{"formula": "Nb8Pb", "sg": "I4/mmm", "xc": "DFT (PBEsol)", "density of states within about 0.4 eV of the Fermi level [states/eV per atom]": 1.038}
{"formula": "Ru2TaGe", "sg": "I4/mmm", "xc": "DFT (PBEsol)", "elastic constant C13 [GPa]": 218.7, "elastic constant C33 [GPa]": 345.4, "elastic constant C44 [GPa]": 83.39, "Poisson's ratio (Hill average)": 0.366, "longitudinal speed of sound in a polycrystal [km/s]": 5.305, "transverse speed of sound in a polycrystal [km/s]": 2.440}
{"formula": "MnTa3Mg4N8", "sg": "R-3m", "case": "neutral Mg vacancy (VMg) (site 2 of 2), supercell size: 32 atoms", "xc": "DFT (r2SCAN)", "density of states within about 0.4 eV of the Fermi level [states/eV per atom]": 0.178, "spin polarisation near the Fermi level [%]": 39.94, "net spin moment of the cell [μB]": 9.124, "largest spin moment on one atom [μB]": 3.949}
{"formula": "Pd9TiMg2", "sg": "P4/mmm", "case": "neutral antisite Ti on the Pd sublattice (TiPd) (site 1 of 4), supercell size: 48 atoms", "xc": "DFT (r2SCAN)", "density of states within about 0.4 eV of the Fermi level [states/eV per atom]": 0.684}
{"formula": "2H-zinc selenide", "case": "substitutional Ta on the Zn site (TaZn), 1 of 24 replaced", "xc": "DFT (r2SCAN)", "lattice constant a [Å]": 4.019, "lattice constant c [Å]": 6.584, "mean distance from the doped site to its 4 nearest neighbours [Å]": 2.551, "change in volume per atom [%]": 1.182}
{"formula": "TiMo", "sg": "Pmmn", "xc": "mBEEF", "density of states within about 0.4 eV of the Fermi level [states/eV per atom]": 0.970}
{"formula": "SnAt2", "case": "substitutional In on the Sn site (InSn) in a sheet, 1 of 12 replaced", "xc": "SOGGA", "electron affinity [eV]": 4.7}
{"formula": "MoSnIn2O8(010) slab", "sg": "Cmmm", "case": "film 10.4 angstroms in thickness", "xc": "hybrid DFT (HSE06)", "ionization potential [eV]": 8.0}